Calculated properties

Q: What does CCSD(T)//PBE0-D3(BJ) give for the gas-phase reaction GeCl3(NHMe) → GeCl3 + NHMe (remark: not checked against measurements)?
A: The bond dissociation enthalpy (BDE) at 298 K is 336.0 kJ/mol.

Task: estimate the ωB97M(2)//PBE0-D3(BJ) result for the gas-phase reaction Ba(thd)2 → Ba(thd) + thd (thd: 2,2,6,6-tetramethyl-3,5-heptanedionato) (remark: not checked against measurements).
Answer: bond dissociation enthalpy (BDE) at 298 K 476.4 kJ/mol

Task: estimate the PBE0-D3(BJ) result for the gas-phase reaction AlCl2Br → AlClBr + Cl (remark: not checked against measurements).
Answer: bond dissociation enthalpy (BDE) at 298 K 465.2 kJ/mol and ΔS(298 K, 1 bar) for the reaction 138 J/(mol K)

Task: estimate the r²SCAN-D4//PBE0-D3(BJ) result for the gas-phase reaction B(tBu)3 → B(tBu)2 + tBu (remark: not checked against measurements).
Answer: bond dissociation enthalpy (BDE) at 298 K 263.9 kJ/mol

Q: What does PBE0-D3(BJ) give for the gas-phase reaction AlFCl2 → AlCl2 + F (remark: not checked against measurements)?
A: The bond dissociation enthalpy (BDE) at 298 K is 612.9 kJ/mol and the ΔS(298 K, 1 bar) for the reaction is 138 J/(mol K).

Task: estimate the CCSD(T)//PBE0-D3(BJ) result for the gas-phase reaction TaF2(OH)3 → TaF2(OH)2 + OH (remark: not checked against measurements).
Answer: bond dissociation enthalpy (BDE) at 298 K 486.0 kJ/mol

Task: estimate the CCSD(T)//PBE0-D3(BJ) result for the gas-phase reaction ZnH(vinyl) → ZnH + vinyl (remark: not checked against measurements).
Answer: bond dissociation enthalpy (BDE) at 298 K 352.5 kJ/mol

Q: What does CCSD(T)//PBE0-D3(BJ) give for the gas-phase reaction Si(NCO)(OMe)3 → Si(OMe)3 + NCO (remark: not checked against measurements)?
A: The bond dissociation enthalpy (BDE) at 298 K is 536.8 kJ/mol.

Task: estimate the PBE0-D3(BJ) result for the gas-phase reaction CaMe2 → CaMe + Me (remark: not checked against measurements).
Answer: bond dissociation enthalpy (BDE) at 298 K 198.3 kJ/mol and ΔS(298 K, 1 bar) for the reaction 115 J/(mol K)

Task: estimate the r²SCAN-D4//PBE0-D3(BJ) result for the gas-phase reaction Ru(thd)2(CO)2 → Ru(thd)2(CO) + CO (thd: 2,2,6,6-tetramethyl-3,5-heptanedionato) (remark: this method missed its lab check).
Answer: bond dissociation enthalpy (BDE) at 298 K 203.7 kJ/mol

Q: What does r²SCAN-D4//PBE0-D3(BJ) give for the gas-phase reaction Ta(NEt)H3 → Ta(NEt)H2 + H (remark: not checked against measurements)?
A: The bond dissociation enthalpy (BDE) at 298 K is 327.0 kJ/mol.

Q: What does ωB97M-V//PBE0-D3(BJ) give for the gas-phase reaction As(OiPr)3 → As(OiPr)2 + OiPr (remark: not checked against measurements)?
A: The bond dissociation enthalpy (BDE) at 298 K is 329.6 kJ/mol, the Gibbs free energy of reaction at 298 K and 1 bar is 271 kJ/mol, the Gibbs free energy of reaction at 500 K and 1 bar is 229 kJ/mol and the Gibbs free energy of reaction at 700 K and 1 bar is 187 kJ/mol.

Q: What does ωB97M-V//PBE0-D3(BJ) give for the gas-phase reaction BMe2(OSiH3) → BMe(OSiH3) + Me (remark: not checked against measurements)?
A: The bond dissociation enthalpy (BDE) at 298 K is 435.8 kJ/mol, the Gibbs free energy of reaction at 298 K and 1 bar is 388 kJ/mol, the Gibbs free energy of reaction at 500 K and 1 bar is 354 kJ/mol and the Gibbs free energy of reaction at 700 K and 1 bar is 321 kJ/mol.

Q: What does ωB97M-V//PBE0-D3(BJ) give for the gas-phase reaction BH2Et → BH2 + Et (remark: not checked against measurements)?
A: The bond dissociation enthalpy (BDE) at 298 K is 433.9 kJ/mol, the Gibbs free energy of reaction at 298 K and 1 bar is 384 kJ/mol, the Gibbs free energy of reaction at 500 K and 1 bar is 349 kJ/mol and the Gibbs free energy of reaction at 700 K and 1 bar is 315 kJ/mol.

Q: What does ωB97M-V//PBE0-D3(BJ) give for the gas-phase reaction In(mmp) → In + mmp (mmp: 1-methoxy-2-methyl-2-propoxo) (remark: not checked against measurements; spin-orbit coupling is treated only roughly)?
A: The bond dissociation enthalpy (BDE) at 298 K is 364.3 kJ/mol, the Gibbs free energy of reaction at 298 K and 1 bar is 326 kJ/mol, the Gibbs free energy of reaction at 500 K and 1 bar is 298 kJ/mol and the Gibbs free energy of reaction at 700 K and 1 bar is 270 kJ/mol.

Task: estimate the CCSD(T)//PBE0-D3(BJ) result for the gas-phase reaction Si(NSi2H6)(OMe)3 → Si(OMe)3 + NSi2H6 (NSi2H6: disilylamido) (remark: not checked against measurements).
Answer: bond dissociation enthalpy (BDE) at 298 K 521.9 kJ/mol